Simulation summary

intermetallic MgSr2Al7 in P-4m2, No. 115 | PET-OMat-S (machine-learned potential) (remark: without LO-TO splitting) | top optical phonon: 348 cm-1
In3Al2Sb2As3 in R3m, +1% uniaxial strain along [1-100] | r²SCAN (remark: without LO-TO splitting) | top optical phonon: 357 cm-1
Ag2SiS3 in Cc, No. 9, uniaxial strain ∥ [010]: -3%, transverse dimensions constant | r2SCAN+D3(BJ)-ATM | theoretical band gap: 1.92 eV
Zr3N4 (zirconium nitride) in R-3m, No. 166, (0001) in-plane biaxial strain of +1.6% | r²SCAN (remark: without LO-TO splitting) | top optical phonon: 662 cm-1